Compound, Space group, Case, Functional, Remark, E_form [eV]
V6WMo, P4/mmm, "neutral V vacancy (site 3 of 3), 32-atom cell, from the pure elements", LDA, doubtful: it includes the strain energy of another functional's geometry, 3.40
zirconium trialuminide, "C2/m, monoclinic", "neutral vacant aluminum site (VAl) (site 1 of 3), Al-rich environment, 32 atoms per supercell", r²SCAN, -, 2.05
Mg1 N1 Y3, "Pm-3m, cubic", "neutral interstitial oxygen (O_{i}), 40-atom cell, μ_i = μ_i(pure element)", r²SCAN, -, -5.51
Zr3TiTe8, C2/m, "neutral Te vacancy (site 3 of 4), 24-atom cell, from the pure elements", r2SCAN+D3(BJ), -, 3.10
O6 Pr1 Sb1 Sr2, "P2_1/c, monoclinic", "neutral vacant praseodymium site (VPr), 40-atom cell, μ_i = μ_i(pure element)", GGA-PBEsol, -, 5.25
HfZr2S4Se2, P-3m1, "neutral Zr-on-Hf antisite, 63-atom cell, from the pure elements", rVV10, -, -0.04
Al2 Ru1 Sc3, "P4/mmm, tetragonal", "neutral scandium antisite on the ruthenium site (ScRu), 24-atom cell, μ_i = μ_i(pure element)", PET-OMat-S (machine-learned potential), -, 2.24
B2 Cu1 O5 Ra1, "C2, monoclinic", "neutral native copper interstitial (Cu_{i}), 27-atom cell, μ_i = μ_i(pure element)", GGA-PBEsol, -, 1.49